Calculated properties

According to DFT-PBEsol, SnSi5C6 (space group Pm, No. 6) has a density of 4.103 g/cm³, a mean distance to the nearest neighbour of 1.897 Å, a lattice constant a of 5.479 Å, a lattice constant b of 3.157 Å, a lattice constant c of 7.750 Å and a β of the conventional cell of 90.03 °. According to DFT-PBE, Ni8As6BiSb (space group Fmm2, No. 42) has a density of 8.298 g/cm³, a mean distance to the nearest neighbour of 2.455 Å, a lattice constant a of 7.471 Å, a lattice constant b of 10.24 Å, a lattice constant c of 13.08 Å and a mean distance from Bi to its 6 nearest neighbours of 2.687 Å. According to DFT (LDA), LaScO3 (space group C2/m, No. 12) has a density of 5.561 g/cm³, a mean distance to the nearest neighbour of 2.088 Å, a lattice constant a of 13.28 Å, a lattice constant b of 3.353 Å, a lattice constant c of 6.679 Å and a β of the conventional cell of 111.4 °. When LaScO3 (perovskite, Pnma) is measured, the density is 5.786 g/cm³ (from unit-cell volume). According to PBE+D3(BJ), ZrBr4 (space group P2/c, No. 13) has a density of 4.221 g/cm³, a mean distance to the nearest neighbour of 2.553 Å, a lattice constant a of 6.682 Å, a lattice constant b of 7.806 Å, a lattice constant c of 6.534 Å and a β of the conventional cell of 108.5 °. Experiment gives ZrBr4 (phase not stated) a density of 3.98 g/cm³ (cubic). At the DFT-PBEsol level, ordered Rb0.25K0.75Bi2 (space group P-4m2, No. 115) shows a density of 7.359 g/cm³, a mean distance to the nearest neighbour of 3.449 Å, a lattice constant a of 6.550 Å, a lattice constant c of 9.860 Å, a mean distance from K to its 16 nearest neighbours of 3.963 Å and a mean distance from Rb to its 16 nearest neighbours of 3.979 Å. At the DFT-PBE level, Hf3Si3N8 (space group P-6, No. 174) shows a density of 6.342 g/cm³, a mean distance to the nearest neighbour of 1.837 Å, a lattice constant a of 8.360 Å, a lattice constant c of 3.165 Å and a mean distance from Hf to its 4 nearest neighbours of 2.028 Å. According to PBE+D3(BJ), Bi2Sb2Se3TeS2 (space group Pm) has a density of 6.641 g/cm³, a mean distance to the nearest neighbour of 2.803 Å, a lattice constant a of 7.033 Å, a lattice constant b of 4.076 Å, a lattice constant c of 19.21 Å and a β of the conventional cell of 98.26 °. At the DFT (LDA) level, BaSrTi2O6 (space group Fm-3m, No. 225) shows a density of 5.822 g/cm³, a mean distance to the nearest neighbour of 2.113 Å, a lattice constant a of 7.805 Å, a mean distance from Sr to its 12 nearest neighbours of 2.759 Å and a mean distance from Ba to its 12 nearest neighbours of 2.759 Å. According to DFT-PBEsol, Sc4AlGaN6 (space group Cm, No. 8) has a density of 4.055 g/cm³, a mean distance to the nearest neighbour of 1.984 Å, a lattice constant a of 6.163 Å, a lattice constant b of 10.69 Å, a lattice constant c of 4.482 Å and a β of the conventional cell of 90.05 °. At the DFT-PBE level, VMn2AlO6 (space group R3, No. 146) (remark: not the ground state) shows a density of 4.728 g/cm³, a mean distance to the nearest neighbour of 1.918 Å, a lattice constant a of 5.036 Å, a lattice constant c of 13.61 Å and a mean distance from Mn to its 6 nearest neighbours of 2.068 Å. According to PBE+D3(BJ), Bi3SbSeS2Te3 (space group Cm) has a density of 7.112 g/cm³, a mean distance to the nearest neighbour of 2.835 Å, a lattice constant a of 19.77 Å, a lattice constant b of 4.199 Å, a lattice constant c of 7.241 Å and a β of the conventional cell of 98.12 °. According to DFT-PBEsol, PdPt3Ge2Si2 (space group Pm) has a density of 11.99 g/cm³, a mean distance to the nearest neighbour of 2.454 Å, a lattice constant a of 5.709 Å, a lattice constant b of 3.598 Å, a lattice constant c of 6.022 Å and a β of the conventional cell of 90.07 °. According to r2SCAN+D3(BJ), Zr2SnPtS8 (space group C2/m, No. 12) has a density of 4.763 g/cm³, a mean distance to the nearest neighbour of 2.469 Å, a lattice constant a of 11.63 Å, a lattice constant b of 7.248 Å, a lattice constant c of 8.390 Å and a β of the conventional cell of 132.1 °. At the DFT (LDA) level, cubic perovskite BaTiO3 shows a density of 6.274 g/cm³, a mean distance to the nearest neighbour of 2.140 Å, a lattice constant a of 3.952 Å and a mean distance from Ba to its 12 nearest neighbours of 2.794 Å. As measured, it has a density of 6.017 g/cm³ (cubic, above 393 K) and a = 3.98 Å (perovskite (E2_1), indexed as cubic perovskite type). At the DFT-PBEsol level, Co3IrGa12 (space group Amm2, No. 38) shows a density of 7.897 g/cm³, a mean distance to the nearest neighbour of 2.360 Å, a lattice constant a of 6.458 Å, a lattice constant b of 8.889 Å, a lattice constant c of 8.833 Å and a mean distance from Ir to its 8 nearest neighbours of 2.511 Å. At the DFT-PBE level, InSn3 (space group I4/mmm, No. 139) shows a density of 7.015 g/cm³, a mean distance to the nearest neighbour of 3.351 Å, a lattice constant a of 4.995 Å, a lattice constant c of 8.937 Å, a mean distance from In to its 12 nearest neighbours of 3.411 Å and a mean distance from Sn to its 12 nearest neighbours of 3.411 Å.